First-principles data

Calculations on BaGaF$_{6}$ (space group R$\bar{3}$m) with r2SCAN yield an interband imaginary permittivity ε″ at 3 eV of 0.17 and an interband imaginary permittivity ε″ at 5 eV of 0.00.

Calculations on La$_{2}$Ni$_{3}$RuSn$_{4}$ (space group P$\bar{4}$m2) with r2SCAN yield an interband imaginary permittivity ε″ at 0.5 eV of 71, an interband imaginary permittivity ε″ at 0.75 eV of 40, an interband imaginary permittivity ε″ at 1 eV of 29, an interband imaginary permittivity ε″ at 1.25 eV of 25, an interband imaginary permittivity ε″ at 1.5 eV of 20 and an interband imaginary permittivity ε″ at 2 eV of 16.

Calculations on La$_{4}$In (space group I4/m) with r2SCAN yield an interband imaginary permittivity ε″ at 3 eV of 8.7 and an interband imaginary permittivity ε″ at 5 eV of 4.3.

With r2SCAN, we obtain for La$_{2}$Pd$_{5}$P$_{2}$ (space group P4/mmm) an interband imaginary permittivity ε″ at 3 eV of 10 and an interband imaginary permittivity ε″ at 5 eV of 9.9.

With r2SCAN, we obtain for Ca2Pt2Al3 (space group C2/m) an interband imaginary permittivity ε″ at 0.5 eV of 45, an interband imaginary permittivity ε″ at 0.75 eV of 32, an interband imaginary permittivity ε″ at 1 eV of 28, an interband imaginary permittivity ε″ at 1.25 eV of 24, an interband imaginary permittivity ε″ at 1.5 eV of 17 and an interband imaginary permittivity ε″ at 2 eV of 12.

With r2SCAN, we obtain for Cu$_{2}$Au$_{2}$Si (space group Fmm2) an interband imaginary permittivity ε″ at 3 eV of 18 and an interband imaginary permittivity ε″ at 5 eV of 5.9.

Calculations on NbAgAu$_{2}$ (space group P4/mmm) with r2SCAN yield an interband imaginary permittivity ε″ at 3 eV of 10 and an interband imaginary permittivity ε″ at 5 eV of 8.1.

Calculations on Sc2VFe3 (space group P63/mmc) with r2SCAN yield an interband imaginary permittivity ε″ at 3 eV of 19 and an interband imaginary permittivity ε″ at 5 eV of 8.3.

Calculations on NiAuGe2 (space group P-3m1) with r2SCAN yield an interband imaginary permittivity ε″ at 0.5 eV of 59, an interband imaginary permittivity ε″ at 0.75 eV of 43, an interband imaginary permittivity ε″ at 1 eV of 44, an interband imaginary permittivity ε″ at 1.25 eV of 33, an interband imaginary permittivity ε″ at 1.5 eV of 25 and an interband imaginary permittivity ε″ at 2 eV of 21.

With r2SCAN, we obtain for La$_{4}$IrIn$_{3}$ (space group P4/mmm) an interband imaginary permittivity ε″ at 3 eV of 11 and an interband imaginary permittivity ε″ at 5 eV of 7.9.

Calculations on perovskite CaRuO$_{3}$ with r2SCAN yield an interband imaginary permittivity ε″ at 3 eV of 7.5 and an interband imaginary permittivity ε″ at 5 eV of 3.8.

Calculations on Sc$_{4}$SbN$_{3}$ (space group P6$_{3}$/mmc) with r2SCAN yield an interband imaginary permittivity ε″ at 0.5 eV of 36, an interband imaginary permittivity ε″ at 0.75 eV of 36, an interband imaginary permittivity ε″ at 1 eV of 36, an interband imaginary permittivity ε″ at 1.25 eV of 23, an interband imaginary permittivity ε″ at 1.5 eV of 14 and an interband imaginary permittivity ε″ at 2 eV of 4.7.

Calculations on Y2PdAg (space group P21/m) with r2SCAN yield an interband imaginary permittivity ε″ at 3 eV of 5.6 and an interband imaginary permittivity ε″ at 5 eV of 5.2.

Calculations on Pt$_{2}$Au (space group P$\bar{3}$m1) with r2SCAN yield an interband imaginary permittivity ε″ at 0.5 eV of 102, an interband imaginary permittivity ε″ at 0.75 eV of 59, an interband imaginary permittivity ε″ at 1 eV of 41, an interband imaginary permittivity ε″ at 1.25 eV of 35, an interband imaginary permittivity ε″ at 1.5 eV of 27 and an interband imaginary permittivity ε″ at 2 eV of 18.

Calculations on YCu$_{6}$O$_{8}$Cl (space group Fm$\bar{3}$m) with r2SCAN yield an interband imaginary permittivity ε″ at 0.5 eV of 14, an interband imaginary permittivity ε″ at 0.75 eV of 11, an interband imaginary permittivity ε″ at 1 eV of 6.4, an interband imaginary permittivity ε″ at 1.25 eV of 3.5, an interband imaginary permittivity ε″ at 1.5 eV of 4.7 and an interband imaginary permittivity ε″ at 2 eV of 5.5.

With r2SCAN, we obtain for La$_{3}$Y$_{4}$S$_{8}$ (space group C2/m) an interband imaginary permittivity ε″ at 0.5 eV of 11, an interband imaginary permittivity ε″ at 0.75 eV of 7.1, an interband imaginary permittivity ε″ at 1 eV of 6.0, an interband imaginary permittivity ε″ at 1.25 eV of 2.7, an interband imaginary permittivity ε″ at 1.5 eV of 1.5 and an interband imaginary permittivity ε″ at 2 eV of 1.6.